First-principles data

We ran rev-vdW-DF2 on W3VTe8 [P-6m2] and found that its formation energy from the elements is -0.10 eV/atom.